First-principles data

near-interfacial V_O defect with one H atom added, a-SiO2 on a-InGaZnO4, model #2, 6.6 angstroms inside the InGaZnO4 (amorphous) from interface 1 by HSE06 hybrid DFT (remark: one site in one model; the defect moves or rebonds away from this site; a lower structure may be missing; the passivant doesn't stay bonded at the defect; its depth differs with its charge; not checked against measurements) => binding energy of H relative to a free H atom (positive if bound), charge state +2 before and after binding 0.06 eV
O dangling bond (backed by one Ge) with added H near the interface of GeO2 on Ge(110), 1.6 angstroms inside the GeO2 (amorphous) from interface 1 by HISS (remark: one site in one model; a nearby site is lower; a lower state of another sort isn't counted; a lower structure may be missing; not checked against measurements) => dissociation energy to release a free H atom with the Fermi level at the CBM of Ge (positive if bound) 3.82 eV
near-interfacial V_O defect with one H atom added, a-ZrO2 on a-Al2O3, 1.8 angstroms inside the ZrO2 (amorphous) from interface 1 by HISS (remark: one site in one model; not checked against measurements) => binding energy of H relative to a free H atom (positive if bound), charge state +1 before and after binding 3.39 eV, hydrogen binding energy (positive when bound, relative to the free atom) for E_F at the bottom of the conduction band of amorphous ZrO2 2.82 eV
substitutional N on an O site with added H near the amorphous HfO2/amorphous In3GaZn2O8 interface, 0.5 angstroms inside the In3GaZn2O8 (amorphous) from interface 1 by HISS (remark: one site in one model; includes a wider rearrangement of the stack; the passivant doesn't stay bonded at the defect; not checked against measurements) => binding energy of H relative to a free H atom (positive if bound), charge state +5 before and after binding 2.91 eV, binding energy of H relative to a free H atom (positive if bound), charge state +3 before and after binding 3.17 eV, binding energy of H relative to a free H atom (positive if bound), charge state +2 before and after binding 3.39 eV, detachment energy of hydrogen as a free atom when the Fermi level lies at the valence band edge of amorphous In3GaZn2O8 5.10 eV, energy released on binding a free H atom, with the Fermi level at mid-gap of amorphous In3GaZn2O8 3.51 eV
SiO2 on strained Si0.5Ge0.5(001), lattice-matched in-plane to Si, Si dangling bond (backed by two Si and one Ge, a centre of the Pb family) with added H near the interface, in the Si0.5Ge0.5, 0.9 Å away from interface 1 by HISS (remark: one site in one model; a lower structure may be missing; the same calculation in HSE06 missed its lab check) => binding energy of H relative to a free H atom (positive if bound), charge state 0 before and after binding 3.49 eV, binding energy relative to an isolated H atom (positive if bound) with the Fermi level at the valence band maximum of Si0.5Ge0.5 3.49 eV, hydrogen binding energy referenced to the isolated atom (Fermi energy at the center of the Si0.5Ge0.5 bandgap, positive if favorable) 3.49 eV, BE w.r.t. free H atom (positive = bound, E_F at Si0.5Ge0.5 CB edge) 3.13 eV
(V_O + H) near the interface of polar-oriented GaN with overlying SiO2, a-SiO2/GaN(0001) Ga-face, interface 1, 5.8 Å into the a-SiO2 by HSE06 hybrid DFT (remark: one site in one model; not checked against measurements) => binding energy of H relative to a free H atom (positive if bound), charge state 0 before and after binding 2.17 eV, BE w.r.t. free H atom (positive = bound, E_F at GaN CB edge) 2.72 eV
substitutional Sn on an In site with added H near the amorphous HfO2/amorphous In2O3 interface, 3.0 angstroms inside the In2O3 (amorphous) from interface 1 by HSE06 hybrid DFT (remark: one site in one model; includes a wider rearrangement of the stack; its depth differs with its charge; not checked against measurements) => binding energy of H relative to a free H atom (positive if bound), charge state +3 before and after binding 3.47 eV
N dangling bond (backed by two Si) with added H near the interface of SiO2 on Si3N4 (model 2), 5.1 angstroms inside the Si3N4 (amorphous) from interface 1 by HISS (remark: one site in one model; a lower structure may be missing; not checked against measurements) => binding energy of H relative to a free H atom (positive if bound), charge state 0 before and after binding 5.00 eV, detachment energy of hydrogen as a free atom when the Fermi level lies at the valence band edge of amorphous Si3N4 4.37 eV, energy released on binding a free H atom, with the Fermi level at mid-gap of amorphous Si3N4 4.01 eV, hydrogen binding energy (positive when bound, relative to the free atom) for E_F at the bottom of the conduction band of amorphous Si3N4 1.37 eV
V_O + H near the Al2O3/Al0.25Ga0.75N(0001) interface, a-Al2O3/Al0.25Ga0.75N(0001) Ga-face, interface 1, 0.8 Å into the a-Al2O3 by r2SCAN meta-GGA (remark: one site in one model; a nearby site is lower; a lower state of another sort isn't counted; a lower structure may be missing; not checked against measurements) => hydrogen binding energy referenced to the isolated atom (Fermi energy at the center of the Al0.25Ga0.75N bandgap, positive if favorable) 3.22 eV
dangling bond on a Si atom bonded to three N, with H added, near the interface of Si3N4 on the polar orientations of GaN, a-Si3N4/GaN(000-1) N-face, interface 2, 1.0 Å into the a-Si3N4 by r2SCAN meta-GGA (remark: one site in one model; a lower structure may be missing; a form with H as a separate proton is probably lower; not checked against measurements) => binding energy of H relative to a free H atom (positive if bound), charge state 0 before and after binding 3.97 eV, binding energy relative to an isolated H atom (positive if bound) with the Fermi level at the valence band maximum of GaN 1.60 eV, hydrogen binding energy referenced to the isolated atom (Fermi energy at the center of the GaN bandgap, positive if favorable) 2.78 eV
an O vacancy with added H near the interface of amorphous HfO2 on amorphous Al2O3, 0.1 Å into the amorphous Al2O3 from interface 1 by r2SCAN meta-GGA (remark: one site in one model; a lower structure may be missing; the passivant doesn't stay bonded at the defect; not checked against measurements) => binding energy of H relative to a free H atom (positive if bound), charge state +2 before and after binding 0.82 eV
O_C + H near the SiO2/4H-SiC interface on the (11-20) face, d = 2.5 Å into 4H-SiC from interface 1 by HISS (remark: one site in one model; includes a wider rearrangement of the stack; not checked against measurements) => binding energy of H relative to a free H atom (positive if bound), charge state +2 before and after binding 3.21 eV, binding energy with respect to free atomic hydrogen (positive when bound) for E_F at the valence band edge of 4H-SiC 3.21 eV